First-principles data

crystal & space group & method & mean Bader charge (Cu) [e] & mean Bader charge (Zr) [e] & mean Bader charge (Se) [e] \\
\hline
Cu$_2$ZrSe$_3$ & P2$_1$/m & r²SCAN+rVV10 & 0.26 & 1.87 & -0.80 \\